DFT results

r²SCAN run on Ga3Al4BN8 in Cm, neutral N vacancy (site 2 of 6), 48-atom cell (remark: doubtful: the cell isn't fully relaxed) finished: total magnetic moment per cell = 1 μB, maximum local spin moment = 0.073 μB
SOGGA run on intermetallic YbPdTl in P31m finished: density of states within about 0.4 eV of the Fermi energy = 0.425 states/eV per atom
r²SCAN run on strontium copper tungstate (100) surface in I4/m, thickness t = 5.4 Å finished: maximum local spin moment = 0.573 μB
HSE06 run on Mg2SiO4 in Cmc21, As substituting for Si, 1 in 6 finished: computed largest energy gap near the Fermi level = 2.511 eV, computed HOMO-LUMO energy gap ΔEHL = 1.380 eV, total magnetic moment per cell = 1 μB, maximum local spin moment = 0.214 μB [expt.: undoped Mg2SiO4 (forsterite, Pnma): optical gap 7.5 eV (single crystal, onset of absorption, possibly excitonic, band gap may be higher, optical transmission)]
r2SCAN+D4 run on ordered In0.5Ga1.5NAs in P3m1, neutral Va_As defect (next to 3 Ga and 1 In), vs. pure elements, 32 atoms/cell (remark: doubtful: it includes the strain energy of another functional's geometry) finished: defect formation enthalpy ΔHf = 0.6 eV
r²SCAN run on zirconium niobium silicide Zr2NbSi2 in P4/mbm, neutral Nb_Zr defect, 30-atom simulation cell finished: average outward relaxation of the first-neighbor shell around the defect = -0.033 Å, maximum change in position of a host atom = 0.048 Å
HSE06 run on TaCr5 in Cmmm finished: density of states within about 0.4 eV of the Fermi energy = 0.421 states/eV per atom
HSE06 run on intermetallic LaYGa2 (110) surface in P4/mmm, thickness t = 15.3 Å finished: computed electronic band gap = 0.0 eV
r2SCAN+SOC run on barium hafnium sulfide in R-3c finished: hole conductivity effective mass (directional harmonic mean) = 0.356 m0
HSE06 run on ordered BaMg2In0.5Ga1.5 in P-4m2, Li_Mg defect (site 2 of 3), 1 of 16 replaced (remark: doubtful: it includes the strain energy of another functional's geometry) finished: energy of substitution = 0.4 eV
r2SCAN+SOC run on intermetallic Sc3Zn2In (101) surface in P4/mmm, thickness t = 9.5 Å finished: surface energy = 1.5 J m⁻²
vdW-DF2 run on LaZn5Ga7 in C2, neutral O interstitial, 26-atom cell, from the pure elements (remark: doubtful: it includes the strain energy of another functional's geometry) finished: defect formation enthalpy ΔHf = -2.0 eV
AM05 run on intermetallic Fe11Co in P-6m2, Al_Fe defect (site 6 of 6), with 9.09% aluminum finished: density of states within about 0.4 eV of the Fermi energy = 1.502 states/eV per atom, spin polarization ratio near the Fermi energy = -21.54 %, total magnetic moment per cell = 24.68 μB, maximum local spin moment = 2.497 μB
HSE06 run on hafnium niobium titanium carbide Hf4Nb2TiC7 in Imm2, substitutional vanadium on the Nb site (site 1 of 2), 1 of 4 replaced finished: density of states within about 0.4 eV of the Fermi energy = 0.200 states/eV per atom
PBEsol run on intermetallic MnCo4Ni8 in C2/m finished: lowest zone-center optical phonon frequency (negative if imaginary) = 98.53 cm-1
PBEsol+DMFT run on VSn3S8 in R-3m, neutral Sn-on-S antisite (next to 2 Sn and 1 V), 24-atom cell finished: maximum PM-phase persistent d-shell moment = 2.091 μB, maximum equal-time d-shell moment = 2.479 μB
r²SCAN run on RuWO5 in Pmma, (110) surface, 4.0 Å film finished: density of states within about 0.2 eV of the Fermi energy = 0.327 states/eV per atom
HSE06 run on HfMoS2TeSe in Imm2 finished: computed electronic band gap = 0.0 eV
HSE06 run on intermetallic YScIr in Pnma (remark: doubtful: it includes the strain energy of another functional's geometry) finished: formation energy from the elements = -0.9 eV/atom
r²SCAN run on BaCuSnSb in Cmcm finished: formation energy from the elements = -0.6 eV/atom
HSE06 run on Ga6NP3As2 in Pm finished: computed HOMO-LUMO energy gap ΔEHL = 0.196 eV
HISS run on CsAuSe3 in C2/c, (010) surface, 13.1 Å film (remark: doubtful: it includes the strain energy of another functional's geometry) finished: surface energy = 0.1 J m⁻²
TASK run on ordered ZnSiAs1.5Sb0.5 in C2, Sn_Sb defect, 1 of 4 replaced (remark: doubtful) finished: total magnetic moment per cell = 0.201 μB, maximum local spin moment = 0.058 μB
r²SCAN run on intermetallic La5Au in P4/mmm, Ca_La defect (next to 12 La), 1 of 20 replaced finished: unit-cell parameter a = 3.838 Å, c-axis lattice parameter = 13.75 Å, doped-site bond distance d_avg, averaged over the 12 nearest neighbours = 3.875 Å, volume change per atom = 1.242 %